## thermal ALD of Mo on Mo(110) from MoO2(acac)2, then Si2H6, doses: 10 Pa for 2 s then 100 Pa for 10 s, with 5 s purges, acac: acetylacetonate
a mean-field microkinetic model on optB88-vdW//rev-vdW-DF2 (worse than guessing on published processes) results
remark: this model missed its lab check; the model has no sink for the precursor's carbon, so any that stays limits growth; no growth of Mo, with solid SiO2 favoured; that may be false, as this functional puts deposition too far uphill
net Mo deposition per ALD cycle at 300 °C: 0.00 atoms/nm²

## a-InGaZnO (In:Ga:Zn = 1:1:2), Zn atom (bonded to 4 O; 2.52 Å from the defect) at interstitial H (charge +1; as a hydroxyl; nearest metals Zn at 2.2 Å, Zn at 2.5 Å, Zn at 2.5 Å, In at 2.7 Å and Zn at 3.1 Å)
HSE06 on r2SCAN geometries results
remark: such values missed their lab check; a learned potential made the glass
nuclear quadrupole coupling constant C_Q of ⁶⁷Zn: -10.6 MHz

## bare a-HfO₂, reaction Hf(HCOO)3* + HCOOH(g) → Hf(HCOO)4* + H* (on O) at a top Hf atom (originally bonded to 5 O), 1.19 nm² cell
HSE06-D3(BJ)//r2SCAN+rVV10 results
remark: not checked against measurements; a state may be metastable; one patch of a glass that a learned potential made
ligand-uptake reaction energy: -1.31 eV

## AlMe2(OiPr) adsorbed on Ru(0001), with a quarter layer of O in hcp hollows (2×2), coverage 0.99 per nm², intact
vdW-DF2 results
shortest bond from adsorbate Al to surface O: 1.89 Å

## gaseous SiF2⁺, doublet, cation of: silicon difluoride
ωB97X-D3(BJ) results
Hirshfeld charge of the silicon atom: 1.11 e
partial charge per F atom (Hirshfeld): -0.05 e
Hirshfeld spin population on the Si atom: 0.81
Hirshfeld spin population per F atom: 0.10

## β-Ga2O3 (C2/m) with S on 2.78% of the O sites (1.6×10²¹ cm⁻³), periodic array of neutral dopants, site beside 3 Ga (1 of them tetrahedral), at the undoped r2SCAN lattice, no spin-orbit coupling
r²SCAN results
remark: not checked against measurements
doping-induced conduction band edge shift (aligned at the host cores): 0.137 eV
spectral weight PKm(k) of the conduction band edge state: 97 %
S-projected weight of the conduction-band edge: 1.6 %

## pristine (100) surface of TiN, reaction MoF6 → MoF6* (between the inhibitors) at a full inhibitor layer of butylphosphonic acid (bound by BuPO3H2 → PC4H10O3* + ½ H2; 5.6 per nm²), less one molecule per cell,, 1.78 nm² cell, gas at 10 Pa
transition-state theory on optB88-vdW//r2SCAN+rVV10 results
remark: not checked against measurements; from a constrained structure, not a true saddle; the adsorbed precursor is ionized, so this holds only at about one per cell; the top may be a constrained point on the way into the layer; with estimated vibrations
log₁₀ of the net reaction rate per surface site (s⁻¹) at 250 °C, side reactions ignored: 4.2
log₁₀ of the net reaction rate per surface site (s⁻¹) at 400 °C, side reactions ignored: 4.1
log₁₀ of the net reaction rate per surface site (s⁻¹) at 550 °C, side reactions ignored: 3.1

## β-Si₃N₄ [P6₃/m, #176], antisite N on the Si sublattice, net spin 0 μB at charge -1 and 1 μB at charge -2
DD-r2SCAN results
remark: such values missed their lab check
emission linewidth at 0 K for electron capture by the -1 charge state: 0.68 eV
free-to-bound emission linewidth at 0 K (hole capture in charge state -2): 0.72 eV

## tBuOH adsorbed on bare α-Al2O3(0001), coverage 0.73 per nm², intact
ωB97M-V//r2SCAN+rVV10 results
adsorption energy, negative when adsorption is favourable: -1.89 eV

## W interstitial impurity inside a free-standing trigonal-prismatic (2H) WSe₂ monolayer
rev-vdW-DF2 results
most stable charge state for EF at midgap: 0.00 e

## Li atom inserted into amorphous Si₃N₄, charge +1, mean over cells
r²SCAN results
remark: a learned potential made the glass; the guest binds to a flaw of the glass in some cells
Li Bader charge, initial configuration of migration: 0.89 e
total magnetisation at the starting point of the migration path: 0 μ_B
d_min(Li–X), X = any atom, migration initial state: 1.93 Å
network deformation energy of the glass in the initial configuration of the diffusion hop: 0.34 eV

## an adlayer of CHC on Si-terminated TaSi2(10-12), 1.53 nm² cell
rev-vdW-DF2 results
remark: not checked against measurements; the surface itself rearranges; lies above a mixture of thinner and denser layers in rev-vdW-DF2
average formation energy per adsorbate at a coverage of 7.9 nm⁻², relative to gas-phase CH₄ and H₂: 3.00 eV
average formation energy per adsorbate at a coverage of 9.8 nm⁻², relative to gas-phase CH₄ and H₂: 3.23 eV
average formation energy per adsorbate at a coverage of 10.5 nm⁻², relative to gas-phase CH₄ and H₂: 3.33 eV

## homogeneous gas reaction PtCl₂(CO)₂ + H → PtCl(CO)₂ + HCl (abstraction by H)
ωB97X-D3(BJ) results
Hirshfeld stockholder charge on the first product's platinum atom: 0.23 e
H-Cl distance (new bond, second product): 1.28 Å
second-product Mayer bond order for the newly created H–Cl bond: 0.99

## the reaction CH3C(C)(CH2)NH2* → CH3C(C)NH2* + CH2* on Co(0001)
harmonic transition-state theory on optB88-vdW//rev-vdW-DF2 results
remark: the same calculation in rev-vdW-DF2 missed its lab check on barriers
log10(k1/s⁻¹), forward step, T = 200 °C: 8.9
log10(k1/s⁻¹), forward step, T = 300 °C: 9.6
log10(k1/s⁻¹), forward step, T = 400 °C: 10.1
base-10 logarithm of the per-site reverse rate constant in s⁻¹ at 300 °C and unit coverages: 6.8

## CH₃-terminated amorphous SiO₂ (4.1 Si-CH₃ nm⁻²), intact adsorbed 1,2,4-triazole, coverage 0.69 per nm²
r2SCAN on r2SCAN+rVV10 geometries results
remark: one small patch, and a learned potential made the glass
vacuum level with the adsorbate relative to that of the adsorbate-free surface: 0.24 eV

## exchange reaction ZrF₄(g) + SiH₂Cl₂(g) → ZrClF₃(g) + SiH₂ClF(g)
ωB97X-D3(BJ) results
ΔS of reaction at 1 bar and 298 K: 16.5 J/(mol K)
ZPE correction to ΔH_rxn: 1.1 kJ mol⁻¹